First-principles data

When a (10-11)-oriented surface of Nb-Ru compound Nb$_{6}$Ru$_{7}$ in R-3m (d$_{slab}$ = 13.1 Å) is calculated with HISS, the electronic DOS in a window of about ±0.2 eV centered on the Fermi energy is 0.635 states/eV per atom.

When Ti substituting for Sc (next to 1 Co, 4 Rh, 6 Sc and 3 Zn) in Sc4Rh2CoZn in R-3m (1 in 16) is calculated with optB88-vdW (remark: doubtful: it includes the strain energy of another functional's geometry), the substitutional energy is 0.48 eV.

When Be substituting for Sn in Mn3Sn in P63/mmc (1 in 6) is calculated with PBEsol, the a is 5.278 Å, the c is 4.204 Å, the average distance from the dopant site to its 12 nearest neighbors is 2.537 Å and the change in cell volume per atom is -4.276 %.

When neutral Cd on the Zn site (site 2 of 2) in magnesium cadmium zinc selenide (Mg$_{3}$CdZn$_{2}$Se$_{6}$) in Cm (cell size N$_{atoms}$ = 36) is calculated with r²SCAN, the average outward displacement of the defect's nearest neighbors is 0.156 Å and the largest host-atom relaxation distance is 0.168 Å.

When indium fluoride (In$_{2}$F$_{3}$) in C2/m is calculated with PET-MAD-S 1.6 (machine-learned potential), the Hill-averaged shear modulus G$_{H}$ is 16.51 GPa, the Young's modulus (Voigt–Reuss–Hill average) is 42.95 GPa, the Hill-averaged Poisson ratio is 0.301, the polycrystalline longitudinal sound velocity is 3.307 km/s, the S-wave velocity of the polycrystalline material is 1.765 km/s and the elastic Debye temperature θ$_{D}$ is 224.1 K.

We ran r²SCAN on NbMo$_{3}$SSe$_{7}$ in P3m1 and found that its electronic DOS in a window of about ±0.4 eV centered on the Fermi energy is 0.207 states/eV per atom.

We ran r²SCAN on magnesium beryllium zinc oxide (MgBeZn$_{2}$O$_{4}$) in I-42m and found that its E$_{f}$ is -2.27 eV atom⁻¹.

We ran PBEsol+DMFT on the Co-Ag-Cu compound Co$_{5}$Ag$_{2}$Cu in P3m1 and found that its largest local d moment surviving at long times in the paramagnet is 1.390 μ_B and its maximum instantaneous local moment of a d shell is 1.793 μ_B.

When copper aluminum diselenide (11-20) in R3m (d$_{slab}$ = 9.9 Å) is calculated with HSE06, the ionization energy is 5.61 eV.

We ran r²SCAN+rVV10 on Cr at the As position in famatinite-type Cu$_{3}$AsSe$_{4}$ (sublattice concentration 1/4) (remark: doubtful: it includes the strain energy of another functional's geometry) and found that its substitutional energy is -1.06 eV.

When the neutral Si vacancy (site 1 of 3) in Si$_{3}$CGe$_{2}$ in Cm (36-atom supercell, elemental reference states) is calculated with HSE06 (remark: doubtful: it includes the strain energy of another functional's geometry), the formation energy E$_{f}$ is 4.12 eV.

When Co substituting for Ir in Ta4Ir in I4/m (1 in 5) is calculated with r²SCAN, the electronic DOS in a window of about ±0.4 eV centered on the Fermi energy is 0.679 states/eV per atom.